First-principles data

[rVV10] HfZrCl4 in Pm, no. 6: crystal density = 5.230 g/cc, average nearest-neighbor distance ⟨dNN⟩ = 2.612 Å, average bond length from Zr to its 6 closest atoms = 2.634 Å, average bond length from Hf to its 6 closest atoms = 2.611 Å